DFT results

formula & space group & case & method & result \\
\hline
Al4GeO8 & C2/m & interstitial P & the study of a defect (r2SCAN, against HSE06's band edges) & defect's formation energy in mid-gap, under the growth that favours it 5.99 eV; interstitial's formation energy in mid-gap, from its element 4.04 eV \\
monoclinic Sn$_{3}$O$_{4}$ & #14 & chromium dopant on a tin site & the study of a defect (r2SCAN+rVV10, against HSE06's band edges) & defect's formation energy in mid-gap, under the growth that favours it 0.96 eV \\
trigonal GeAs$_{4}$Se$_{7}$ & #164 & zirconium dopant on an arsenic site & the study of a defect (r2SCAN+rVV10, against HSE06's band edges) & defect's formation energy in mid-gap, under the growth that favours it 0.49 eV \\
orthorhombic InAlN$_{2}$ & #33 & zinc dopant on an aluminum site & the study of a defect (r2SCAN, against HSE06's band edges) & defect's formation energy in mid-gap, under the growth that favours it 1.60 eV; defect's formation energy in mid-gap on its cheapest site, under the growth that favours it 1.60 eV \\